| Formula | System | Functional | Remark | ν̃_harm [1/cm] | Vibrational wavenumber in the harmonic approximation with hydrogen exchanged for deuterium [1/cm] |
|---|---|---|---|---|---|
| α-cristobalite SiO2(101) with 4.9 single silanols per nm² | band of the Si-O stretch of O bonded to Ru and Si (mixed with the bend of OH bonded to Ru and Si; one mode per cell) at the reacting site after the step O-Ru(EtCp)* + N2H4 → O-Ru(NHNH2)* + EtCpH (earlier: Ru(EtCp)(dmpd) binds at O-H and loses dmpd as Hdmpd; dmpd = 2,4-dimethylpentadienyl), 1.6 nm² cell | r²SCAN+rVV10 | such values missed their lab check in r2SCAN+rVV10; the product may have lower forms | 1028 | 1031 |